Computed values

According to SCAN, Nb2Mo2S3Se2Te3 (Pm) (remark: doubtful: it includes the strain energy of another functional's geometry) has a ΔH_mix relative to Mo4S3Se2Te3 (Pm) and Nb4S3Se2Te3 (Pm) of -16.03 meV per atom.
At the PBE+D3(BJ) level, monoclinic NbMo3S3Se2Te3 (Pm) shows a ΔH_mix relative to Mo4S3Se2Te3 (Pm) and Nb4S3Se2Te3 (Pm) of 15.15 meV per atom.